DFT results

LaN2(1 1 1) surface (C2/c, #15) by r²SCAN (remark: on (111), next to La and N) → dissociative adsorption barrier of gas-phase H2 (r2SCAN) 0.31 eV, Ea(H2* dissociation, r2SCAN) 0.44 eV, ETS for H2 dissociation in r2SCAN 0.31 eV, energy of dissociatively adsorbed H2 with adjacent fragments, using the r²SCAN functional -0.07 eV
Cr7IrNb8O32 (P-1, #2) by r²SCAN+U → crystallographic density Dx 5.85 g/cm^3, energy above the convex hull of competing phases 29 meV atom⁻¹
C8Hf3Nb6(11-22) surface (P-31m, #162) by RPBE → RPBE adsorption energy of H -0.52 eV, RPBE adsorption energy of N -1.35 eV, difference in energy of adsorption (H minus N) at the GGA-RPBE level 0.83 eV
ReSeTe (P-1, #2) by r²SCAN+rVV10 → calculated VBM–CBM gap 0.80 eV
CuBe4AlO6 (P63/mmc) by GGA-PBEsol → G 122 GPa, Young's modulus of elasticity 305 GPa
I2OTa (Pmmn, #59) by HSE06 → magnetic moment 0.00 μ_B/atom
Al2HfN2Ti2 (P-3m1, #164) by r²SCAN → magnetic moment 0.00 μ_B/atom
Al4BeC9Mg3Si4 (Cmcm, #63) by LDA → bulk modulus 172 GPa
O2Si (Ia-3d, #230) by r²SCAN → G 30 GPa, Young's modulus of elasticity 80 GPa; vs measured: O2Si (amorphous): Young's modulus 73 GPa (bulk); O2Si (amorphous, glass): shear modulus 31 GPa
Hf3O10Se2Zr3(0 1 0) surface (Pc, #7) by r²SCAN+rVV10 → E_surf 1.74 J m-2
BiLa2Pb(0 0 1) surface (Pmmn, #59) by RPBE (remark: on the La side of (001), next to La and Pb) → RPBE activation energy for N2 dissociation from the gas phase 1.25 eV
AlGaSb2 (P-4m2, #115) by r²SCAN+rVV10 → G 33 GPa, Young's modulus of elasticity 84 GPa